[r2SCAN+rVV10] Bi2TeSe2 (No. 71): single-crystal elastic constant C11 = 67.5 GPa, single-crystal elastic constant C12 = 16.8 GPa, single-crystal elastic constant C13 = 14.6 GPa, single-crystal elastic constant C22 = 125 GPa, single-crystal elastic constant C23 = 17.8 GPa, single-crystal elastic constant C33 = 24.1 GPa
[r2SCAN+rVV10] C18H18Cl2F4N2Pd (No. 2): single-crystal elastic constant C11 = 18.9 GPa, single-crystal elastic constant C12 = 11.5 GPa, single-crystal elastic constant C13 = 6.9 GPa, single-crystal elastic constant C22 = 23.4 GPa, single-crystal elastic constant C23 = 10.8 GPa, single-crystal elastic constant C33 = 24.1 GPa
[r²SCAN] Zr5Te4 (No. 87): single-crystal elastic constant C16 = 6.7 GPa
[r2SCAN+U] Rb2NaMn3F12 (No. 2): single-crystal elastic constant C24 = -0.7 GPa, single-crystal elastic constant C25 = -4.4 GPa, single-crystal elastic constant C26 = -2.1 GPa, single-crystal elastic constant C34 = -0.6 GPa, single-crystal elastic constant C35 = -5.8 GPa, single-crystal elastic constant C36 = -0.3 GPa
[r²SCAN] Nb2WMo8 (No. 12): single-crystal elastic constant C11 = 455 GPa, single-crystal elastic constant C12 = 154 GPa, single-crystal elastic constant C13 = 162 GPa, single-crystal elastic constant C22 = 468 GPa, single-crystal elastic constant C23 = 153 GPa, single-crystal elastic constant C33 = 458 GPa
[r²SCAN] BaAgAu2Ga (No. 119): single-crystal elastic constant C11 = 79.9 GPa, single-crystal elastic constant C12 = 52.4 GPa, single-crystal elastic constant C13 = 63.0 GPa, single-crystal elastic constant C33 = 85.9 GPa, single-crystal elastic constant C44 = 16.7 GPa, single-crystal elastic constant C66 = 9.3 GPa
[r²SCAN] LaBiCu2O2Te2 (No. 99) (remark: elastically unstable): single-crystal elastic constant C11 = 137 GPa, single-crystal elastic constant C12 = 35.0 GPa, single-crystal elastic constant C13 = 49.2 GPa, single-crystal elastic constant C33 = 89.7 GPa, single-crystal elastic constant C44 = -25.0 GPa, single-crystal elastic constant C66 = 30.4 GPa
[r2SCAN+rVV10] La4Bi2S9 (Pnma): single-crystal elastic constant C11 = 111 GPa, single-crystal elastic constant C12 = 51.5 GPa, single-crystal elastic constant C13 = 51.4 GPa, single-crystal elastic constant C22 = 134 GPa, single-crystal elastic constant C23 = 47.4 GPa, single-crystal elastic constant C33 = 118 GPa
[r²SCAN] Ti5CSb3 (No. 193): single-crystal elastic constant C11 = 212 GPa, single-crystal elastic constant C12 = 82.3 GPa, single-crystal elastic constant C13 = 65.1 GPa, single-crystal elastic constant C33 = 202 GPa, single-crystal elastic constant C44 = 58.7 GPa
[r²SCAN] Ca2Pd3Ag (No. 166): single-crystal elastic constant C11 = 149 GPa, single-crystal elastic constant C12 = 65.6 GPa, single-crystal elastic constant C13 = 63.6 GPa, single-crystal elastic constant C33 = 159 GPa, single-crystal elastic constant C44 = 31.7 GPa, single-crystal elastic constant C14 = 9.8 GPa
[r2SCAN+rVV10] Nb2PtSe4S2 (C2/m): single-crystal elastic constant C46 = -1.6 GPa
[r²SCAN] Mn6Co5Ga (No. 65): single-crystal elastic constant C44 = 135 GPa, single-crystal elastic constant C55 = 135 GPa, single-crystal elastic constant C66 = 66.3 GPa
[r2SCAN+rVV10] MgHg4Te5 (P3m1): single-crystal elastic constant C11 = 59.9 GPa, single-crystal elastic constant C12 = 36.6 GPa, single-crystal elastic constant C13 = 28.0 GPa, single-crystal elastic constant C33 = 70.8 GPa, single-crystal elastic constant C44 = 10.4 GPa, single-crystal elastic constant C14 = 0.0 GPa
[r²SCAN] BaCuPdF6 (No. 5): single-crystal elastic constant C46 = -8.3 GPa
[r²SCAN] Sc6Bi2SbSe3 (No. 12): single-crystal elastic constant C44 = 68.8 GPa, single-crystal elastic constant C55 = 37.8 GPa, single-crystal elastic constant C66 = 36.9 GPa, single-crystal elastic constant C15 = 13.4 GPa, single-crystal elastic constant C25 = -10.7 GPa, single-crystal elastic constant C35 = -8.9 GPa
[r²SCAN] beryllium ammonium phosphate (No. 33): single-crystal elastic constant C11 = 93.6 GPa, single-crystal elastic constant C12 = 52.7 GPa, single-crystal elastic constant C13 = 54.9 GPa, single-crystal elastic constant C22 = 119 GPa, single-crystal elastic constant C23 = 27.6 GPa, single-crystal elastic constant C33 = 133 GPa